Calculated properties

Formula, Space group, Functional, Electron effective mass [m_e], experiment
monoclinic SnAg3F7, Cm, r²SCAN, 0.46, -
tetragonal SnSrCl4, I-4m2, r2SCAN+rVV10, 0.49, -
tetragonal EuBaI2F2, P4mm, r2SCAN+rVV10, 0.53, -
hexagonal MgBa3H8, P6_3mc, r²SCAN, 0.66, -
triclinic C15H14BrN3O2S, P-1, r2SCAN+rVV10, 5.10, -
orthorhombic BeK2Se2, Ibam, r2SCAN+rVV10, 0.29, -
RhSbP, P21/c, r²SCAN, 0.69, -
Mn(VO)2(PO4)2, P21/c, r2SCAN+U, 11.00, -
trigonal Mo3CsO8, P-3m1, r2SCAN+U, 2.60, -
rhombohedral UHIBr, R3m, r2SCAN+rVV10, 1.60, -
brookite TiO2, -, r²SCAN, 1.50, "TiO2 (anatase, I41/amd): electron mass 1 m_e (single crystal)"
monoclinic Ga2TeS2, Cc, r²SCAN, 0.24, -
orthorhombic WPuCsO6, Imma, r²SCAN, 21.00, -
tetragonal PaCr2CdO8, I-4m2, r2SCAN+U, 4.90, -
rhombohedral Zr4YLa3O14, R-3m, r²SCAN, 1.00, -
trigonal SmSrKBr6, P-31c, r2SCAN+rVV10, 3.90, -